RPBE//rev-vdW-DF2 predicts that the reaction CH3C(CH2)NC(CH2)NCH(CH2)CH2* → CH2CH(CH2)NC(CH2)NC(CH2)CH2* + H* on Ni/Si-terminated NiSi(010) (axes b < a < c) (remark: may include a sideways shift of the top layer, which this method favours) has an activation barrier from the adsorbed reactant of 0.88 eV.
rev-vdW-DF2 predicts that scission of surface-bound Hf(NH)I into surface-bound HfI and NH on the Hf/N termination of HfN(100) (remark: this method missed its lab check; the saddle is mainly another motion than the bond's breaking) has an activation barrier from the adsorbed reactant of 2.86 eV.
RPBE//rev-vdW-DF2 predicts that (CH$_{3}$)$_{3}$CNH$_{2}$* dissociating into CH$_{3}$C(CH$_{2}$)(CH$_{3}$)NH$_{2}$* and H* on Mo (110) precovered with 1.1 methylbenzene per square nanometre (1.75 nm² cell) has an activation barrier from the adsorbed reactant of 0.95 eV.
r²SCAN+rVV10//rev-vdW-DF2 predicts that the surface reaction Ir(cyclo[CCHCHCHCH])(CH$_{2}$CHCHCH$_{2}$)_ads → Ir(CH$_{2}$CHCHCH$_{2}$)_ads + cyclo[CCHCHCHCH]_ads on Ir(100) (remark: the same calculation in rev-vdW-DF2 missed its lab check; an adsorbate's ring lies on the surface, and has nearly left its metal) has an activation barrier from the adsorbed reactant of 0.78 eV.
r²SCAN+rVV10//rev-vdW-DF2 gives the forward step Co(CH$_{3}$CH(CH$_{3}$)NC(CH$_{2}$)NCH(CH$_{3}$)CH$_{3}$)* → Co* + CH$_{3}$CH(CH$_{3}$)NC(CH$_{2}$)NCH(CH$_{3}$)CH$_{3}$* on the mixed Co/Si-terminated CoSi$_{2}$(110) surface (remark: the same calculation in rev-vdW-DF2 missed its lab check; the saddle has no imaginary mode on a rigid slab; the barrier may be too low, as DFT didn't follow the whole path) an activation barrier from the adsorbed reactant of 1.06 eV.
optB88-vdW//rev-vdW-DF2 predicts that the reaction Ru(CH3)Cp(CO)2* → Ru(CH3)(CO)2* + (Cp)* on Ru(0001) precovered with 7.5 NH per nm² (1.59 nm² cell) (remark: the same calculation in rev-vdW-DF2 missed its lab check on clean surfaces' barriers; the layer has a lower arrangement that the search missed; DFT didn't follow the whole path; an earlier saddle may be higher) has an activation barrier from the adsorbed reactant of 1.71 eV and an energy of the transition state relative to the gas-phase reactant of -0.31 eV.
rev-vdW-DF2 gives *PH$_{3}$ → *PH$_{2}$ + *H on NiAl(100) (Al-terminated) (remark: this method missed its lab check) an activation barrier from the adsorbed reactant of 0.35 eV and an energy of the transition state relative to the gas-phase reactant of -0.54 eV.
rev-vdW-DF2 predicts that the reaction Rh(acac)(CO)2* → Rh(CO)2* + acac* on Rh(211) precovered with 1.7 acac per nm² (1.78 nm² cell, acac: acetylacetonate) (remark: this method missed its lab check on clean surfaces' barriers) has an activation barrier from the adsorbed reactant of 0.56 eV.
rev-vdW-DF2 gives the reaction CH3CH(CH3)NC(CH2)NCH(CH3)CH3* → CH3CH(CH3)NC(CH2)NC(CH3)CH3* + H* on Al/Cu-terminated η2-CuAl(001) (axes b < c < a) (remark: this method missed its lab check) an activation barrier from the adsorbed reactant of 1.27 eV.
r²SCAN+rVV10//rev-vdW-DF2 gives the reaction SiOCH(CH3)2* → CH3CH(CH3)O* + Si* on Si/Ti-terminated C54-TiSi2(131) (axes a < b < c) (remark: the same calculation in rev-vdW-DF2 missed its lab check) an activation barrier from the adsorbed reactant of 0.18 eV.
RPBE//rev-vdW-DF2 predicts that the reaction H2O* → OH* + H* on Si-terminated IrSi(011) (axes b < a < c) precovered with 5.1 OH per nm² (1.57 nm² cell) has an activation barrier from the adsorbed reactant of 1.14 eV and an energy of the transition state relative to the gas-phase reactant of 0.95 eV.
rev-vdW-DF2 predicts that the reaction SiH2I2* → SiH2I* + I* on Co/Si-terminated CoSi(100) precovered with 1.3 iPr-amd per nm² (1.56 nm² cell, iPr-amd: N,N'-diisopropylacetamidinate) (remark: this method missed its lab check on clean surfaces' barriers) has an activation barrier from the adsorbed reactant of 0.61 eV, a reverse activation barrier from the separately adsorbed products of 1.66 eV and an energy of the transition state relative to the gas-phase reactant of -1.49 eV.